With transition-state theory on r²SCAN+rVV10, we obtain for hexanethiol adsorbed on bare Cu(111) (0.88 nm² cell) (remark: crowded by its periodic images) an activation energy for molecular desorption from the Arrhenius equation at 250 °C of 1.33 eV, a log₁₀ of the Arrhenius prefactor for desorption of the intact molecule, in s⁻¹, at 250 °C of 18.1, a log10 of the first-order rate constant for molecular desorption in s⁻¹ at 150 °C of 2.3, a log10 of the first-order rate constant for molecular desorption in s⁻¹ at 250 °C of 5.3, a log10 of the first-order rate constant for molecular desorption in s⁻¹ at 350 °C of 7.4 and a log10 of the first-order rate constant for molecular desorption in s⁻¹ at 450 °C of 8.8.
Calculations on pinacolborane adsorbed on non-crystalline Al2O3 with 7.2 surface OH groups per square nanometer (simulation cell cross-section 1.11 nm²) with transition-state theory on rev-vdW-DF2//r²SCAN+rVV10 (remark: not checked against measurements; includes a surface proton's move; one patch of a glass that a learned potential made; the slab has a lower form) yield an activation energy for molecular desorption from the Arrhenius equation at 250 °C of 1.00 eV, a log10 of the first-order rate constant for molecular desorption in s⁻¹ at 150 °C of 6.6, a log10 of the first-order rate constant for molecular desorption in s⁻¹ at 250 °C of 8.9, a log10 of the first-order rate constant for molecular desorption in s⁻¹ at 350 °C of 10.4 and a log10 of the first-order rate constant for molecular desorption in s⁻¹ at 450 °C of 11.5.
With transition-state theory on rev-vdW-DF2//r²SCAN+rVV10, we obtain for dicarbonyl(cyclopentadienyl)cobalt adsorbed on a-Si3N4 with an areal density of 4.3 per nm² for NH2 and 4.3 per nm² for NH (simulation cell cross-section 1.16 nm²) (remark: not checked against measurements; one patch of a glass that a learned potential made; the slab has a lower form) an activation energy for molecular desorption from the Arrhenius equation at 250 °C of 0.53 eV, a log10 of the first-order rate constant for molecular desorption in s⁻¹ at 150 °C of 10.7, a log10 of the first-order rate constant for molecular desorption in s⁻¹ at 250 °C of 11.9 and a log10 of the first-order rate constant for molecular desorption in s⁻¹ at 350 °C of 12.7.
With transition-state theory on optB88-vdW//r²SCAN+rVV10, we obtain for dimethylbis(methylcyclopentadienyl)hafnium adsorbed on a full inhibitor layer of acetic acid (bound by AcOH + OH* → C2H3O2* + H2O; 3.4 per nm²) on non-crystalline SiO2 with 4.1 surface OH groups per square nanometer (simulation cell cross-section 1.45 nm²) (remark: not checked against measurements; one patch of a glass that a learned potential made; the slab has a lower form; with estimated vibrations) an activation energy for molecular desorption from the Arrhenius equation at 250 °C of 1.02 eV, a log10 of the first-order rate constant for molecular desorption in s⁻¹ at 150 °C of 6.2, a log10 of the first-order rate constant for molecular desorption in s⁻¹ at 250 °C of 8.5 and a log10 of the first-order rate constant for molecular desorption in s⁻¹ at 350 °C of 10.1.
Calculations on acetylacetone (enol) adsorbed on hydroxylated m-ZrO2(-111) with 4.5 × 10¹⁴ bridging OH/cm² (simulation cell cross-section 1.33 nm²) with transition-state theory on ωB97M-V//r²SCAN+rVV10 (remark: not checked against measurements) yield an activation energy for molecular desorption from the Arrhenius equation at 250 °C of 1.24 eV, a log10 of the first-order rate constant for molecular desorption in s⁻¹ at 150 °C of 3.7, a log10 of the first-order rate constant for molecular desorption in s⁻¹ at 250 °C of 6.6, a log10 of the first-order rate constant for molecular desorption in s⁻¹ at 350 °C of 8.5 and a log10 of the first-order rate constant for molecular desorption in s⁻¹ at 450 °C of 9.8.
Calculations on pentakis(dimethylamido)tantalum adsorbed on a full inhibitor layer of acetylacetone (enol) (bound by Hacac → C5H7O2* + ½ H2; 2.5 per nm²), less one molecule per cell, on pristine Ru(0001) (simulation cell cross-section 1.57 nm²) with transition-state theory on r²SCAN+rVV10 (remark: not checked against measurements; with estimated vibrations) yield an activation energy for molecular desorption from the Arrhenius equation at 250 °C of 1.06 eV, a log₁₀ of the Arrhenius prefactor for desorption of the intact molecule, in s⁻¹, at 250 °C of 19.6, a log10 of the first-order rate constant for molecular desorption in s⁻¹ at 150 °C of 7.0, a log10 of the first-order rate constant for molecular desorption in s⁻¹ at 250 °C of 9.5 and a log10 of the first-order rate constant for molecular desorption in s⁻¹ at 350 °C of 11.1.
Calculations on MoO2Cl2 adsorbed on a full inhibitor layer of 1,2,4-triazole (bound by triazole → C2H3N3*; 2.6 per nm²) on pristine Mo(110) (simulation cell cross-section 1.54 nm²) with transition-state theory on rev-vdW-DF2//r²SCAN+rVV10 (remark: not checked against measurements; with estimated vibrations) yield an activation energy for molecular desorption from the Arrhenius equation at 400 °C of 2.35 eV, a log10 of the first-order rate constant for molecular desorption in s⁻¹ at 250 °C of -4.5, a log10 of the first-order rate constant for molecular desorption in s⁻¹ at 400 °C of 0.6 and a log10 of the first-order rate constant for molecular desorption in s⁻¹ at 550 °C of 3.8.
Calculations on MoCl5 adsorbed on a full inhibitor layer of (dimethylamino)trimethylsilane (bound by SiMe3(NMe2) + H* → SiC3H9* + C2H7N; 2.5 per nm²), less one molecule per cell, on non-crystalline HfO2 with 6.7 surface OH groups per square nanometer (simulation cell cross-section 1.19 nm²) with transition-state theory on optB88-vdW//r²SCAN+rVV10 (remark: not checked against measurements; one patch of a glass that a learned potential made; with estimated vibrations) yield an activation energy for molecular desorption from the Arrhenius equation at 400 °C of 2.03 eV, a log10 of the first-order rate constant for molecular desorption in s⁻¹ at 250 °C of -0.5, a log10 of the first-order rate constant for molecular desorption in s⁻¹ at 400 °C of 3.8 and a log10 of the first-order rate constant for molecular desorption in s⁻¹ at 550 °C of 6.6.
With transition-state theory on optB88-vdW//r²SCAN+rVV10, we obtain for bis(diethylamino)silane adsorbed on a full inhibitor layer of (dimethylamino)trimethylsilane (bound by SiMe3(NMe2) → SiC5H14N* + ½ H2; 2.0 per nm²), less one molecule per cell, on pristine W(110) (simulation cell cross-section 1.48 nm²) (remark: not checked against measurements; with estimated vibrations) an activation energy for molecular desorption from the Arrhenius equation at 250 °C of 3.26 eV, a log10 of the first-order rate constant for molecular desorption in s⁻¹ at 150 °C of -18.4, a log10 of the first-order rate constant for molecular desorption in s⁻¹ at 250 °C of -11.0 and a log10 of the first-order rate constant for molecular desorption in s⁻¹ at 350 °C of -5.9.
Calculations on MoF6 adsorbed on a full inhibitor layer of butanethiol (bound by BuSH → C4H9S* + ½ H2; 5.6 per nm²), less one molecule per cell, on bare TiN(100) (1.78 nm² cell) with transition-state theory on r²SCAN+rVV10 (remark: not checked against measurements; it binds more strongly between the inhibitors; the adsorbed precursor is ionized, so this holds only at about one per cell; the reference layer relaxed to a lower form; with estimated vibrations) yield an activation energy for molecular desorption from the Arrhenius equation at 400 °C of 0.97 eV, a log₁₀ of the Arrhenius prefactor for desorption of the intact molecule, in s⁻¹, at 400 °C of 15.3, a log10 of the first-order rate constant for molecular desorption in s⁻¹ at 250 °C of 5.9, a log10 of the first-order rate constant for molecular desorption in s⁻¹ at 400 °C of 8.0 and a log10 of the first-order rate constant for molecular desorption in s⁻¹ at 550 °C of 9.3.
With transition-state theory on rev-vdW-DF2//r²SCAN+rVV10, we obtain for bis(dimethylamino)dimethylsilane adsorbed on W native oxide, modeled as a-WO3 with 4.1 OH/nm² (simulation cell cross-section 1.46 nm²) (remark: not checked against measurements; one patch of a glass that a learned potential made) an activation energy for molecular desorption from the Arrhenius equation at 250 °C of 0.91 eV, a log10 of the first-order rate constant for molecular desorption in s⁻¹ at 150 °C of 10.4 and a log10 of the first-order rate constant for molecular desorption in s⁻¹ at 250 °C of 12.5.
With transition-state theory on r²SCAN+rVV10, we obtain for tetrakis(dimethylamido)hafnium adsorbed on a full inhibitor layer of bis(dimethylamino)dimethylsilane (bound by SiMe2(NMe2)2 → SiC6H17N2* + ½ H2; 1.2 per nm²), less one molecule per cell, on pristine Pt(111) (simulation cell cross-section 1.67 nm²) (remark: not checked against measurements; with estimated vibrations) an activation energy for molecular desorption from the Arrhenius equation at 250 °C of 3.48 eV, a log₁₀ of the Arrhenius prefactor for desorption of the intact molecule, in s⁻¹, at 250 °C of 23.0, a log10 of the first-order rate constant for molecular desorption in s⁻¹ at 150 °C of -18.5, a log10 of the first-order rate constant for molecular desorption in s⁻¹ at 250 °C of -10.6 and a log10 of the first-order rate constant for molecular desorption in s⁻¹ at 350 °C of -5.2.
Calculations on MoO2Cl2 adsorbed on a full inhibitor layer of butanal (bound by butanal → C4H7O* + H*; 3.8 per nm²), less one molecule per cell, on pristine C54-TiSi2(001) (simulation cell cross-section 1.57 nm²) with transition-state theory on optB88-vdW//r²SCAN+rVV10 (remark: not checked against measurements; the slab has a lower form; with estimated vibrations) yield an activation energy for molecular desorption from the Arrhenius equation at 400 °C of 3.06 eV, a log10 of the first-order rate constant for molecular desorption in s⁻¹ at 250 °C of -11.6, a log10 of the first-order rate constant for molecular desorption in s⁻¹ at 400 °C of -5.0 and a log10 of the first-order rate constant for molecular desorption in s⁻¹ at 550 °C of -0.9.
Calculations on bis(ethylcyclopentadienyl)ruthenium adsorbed on a full inhibitor layer of pyridine (bound by pyridine + H* → C5H6N*; 1.4 per nm²) on non-crystalline TiO2 with 4.1 surface OH groups per square nanometer (simulation cell cross-section 1.46 nm²) with transition-state theory on HSE06-D3(BJ)//r²SCAN+rVV10 (remark: not checked against measurements; one patch of a glass that a learned potential made; the reference layer relaxed to a lower form; with estimated vibrations) yield an activation energy for molecular desorption from the Arrhenius equation at 250 °C of 1.01 eV, a log10 of the first-order rate constant for molecular desorption in s⁻¹ at 150 °C of 6.2, a log10 of the first-order rate constant for molecular desorption in s⁻¹ at 250 °C of 8.5 and a log10 of the first-order rate constant for molecular desorption in s⁻¹ at 350 °C of 10.0.